Calculated properties

Task: estimate the HSE06 on r2SCAN geometries result for a Ga atom (neighbours O at 1.79, 1.84 and 1.86 Å; nearest metal Ga at 3.03 Å; 2.0 Å from the defect) at an O vacancy (charge +1; the missing O was bonded to 1 In and 2 Ga; nearest metals Ga at 1.8 Å, Ga at 2.0 Å, In at 2.5 Å, In at 3.2 Å and Ga at 3.7 Å) in a-InGaZnO4 model prepared by cooling at 3 K/ps (remark: a learned potential made the glass; this form is never the stable one in HSE06).
Answer: spin-up minus spin-down s-electron count in the atomic PAW sphere 0.028 electrons, p contribution to the atom's net spin in its projector augmented-wave (PAW) sphere 0.058 electrons and d contribution to the atomic spin moment inside the PAW sphere 0.011 electrons